Calculated properties

TASK gives a vacant N site near the interface of Si3N4 on both polar faces of GaN (depth 4.0 Å in a-Si3N4 from interface 2 with the N face (000-1) of GaN, site with 3 Si neighbours) (remark: one site in one model; not converged with the cell's size; the same calculation in HSE06 missed its lab check) an E(+3/+1) − EV, with EV of GaN of 1.32 eV.
HISS gives a Ga vacancy near the interface of Al2O3 on GaN(0001) (depth 3.4 Å in GaN, interface 1 = Ga-polar (0001) GaN meeting Al2O3, 4 N nearest neighbours) (remark: one site in one model; a metastable level in HSE06; not converged with the cell's size; the same calculation in HSE06 missed its lab check) an E(-2/-3) − EV, with EV of GaN of 2.06 eV.
HISS predicts that a vacant N site near the interface of SiO2 on both polar faces of GaN (1.3 Å into the GaN from interface 1 (Ga-face (0001) GaN against SiO2), site bonded to 4 Ga) (remark: one site in one model; one charge is only metastable; the same calculation in HSE06 missed its lab check) has an E(-2/-3) − EV, with EV of GaN of 4.60 eV.
HISS gives interstitial hydrogen close to the interface between pseudomorphic Al0.5Ga0.5N and GaN(0001) (5.3 Å into GaN, measured from its Ga-face (0001) junction with Al0.5Ga0.5N (interface 1), N coordination 1 at defect charge +1, Ga coordination 3 at defect charge -1) (remark: one site in one model; one charge is only metastable; the same calculation in HSE06 missed its lab check) an E(+1/0) − EV, with EV of GaN of 4.35 eV.
r²SCAN gives interstitial hydrogen close to the interface between pseudomorphic Al0.25Ga0.75N and GaN(0001) (2.5 Å into the Al0.25Ga0.75N from interface 1, the Ga face, (0001), of GaN against Al0.25Ga0.75N, bonded to 1 Ga + 1 N at charge +1, bonded to 1 Al + 2 Ga at charge -1) (remark: one site in one model; a metastable level in HSE06; the same calculation in HSE06 missed its lab check) an E(0/-1) − EV, with EV of GaN of 1.44 eV.
HSE06 predicts that interstitial hydrogen close to the interface between Al2SiO5 and GaN(0001) (5.1 Å into the GaN from interface 2, the N face, (000-1), of GaN against Al2SiO5, bonded to 1 Ga + 1 N at charge +1, bonded to 3 Ga at charge -1) (remark: one site in one model; a metastable level; this method missed its lab check) has an E(0/-1) − EV, with EV of GaN of 1.90 eV, a (0/-1) charge transition level below the CBM of GaN of 1.31 eV, an E(0/-1) − EV, with EV of amorphous Al2SiO5 of 2.85 eV and a trap level (0/-1) below EC of a-Al2SiO5 of 2.87 eV.
r²SCAN predicts that a N3≡Ga• dangling bond near the HfO2/GaN(0001) interface (d = 0.7 Å into GaN, interface 1: Ga-polar GaN(0001)/HfO2) (remark: one site in one model; one charge is only metastable; the same calculation in HSE06 failed its lab check on Si and SiC) has an E(0/-1) − EV, with EV of GaN of 2.68 eV.